CH2C(CH)OH adsorbed on Ru(10-11) | r2SCAN+rVV10//rev-vdW-DF2 (remark: the same calculation in rev-vdW-DF2 missed its lab check) | formation energy (against CH4(g), H2O(g) and H2(g)) 2.25 eV